Computed values

compound  symmetry  system  method  remark  calculated energy gap [eV]  measured
NaScRuH6  F-43m  on the lattice of NaYRuH6  PBEsol  -  2.28  -
InS  Pnnm  -  PBEsol  doubtful: it relaxed to a cell whose proportions differ from the given one's by over 8%  0.77  band gap 2.07 eV (β, orthorhombic, indirect)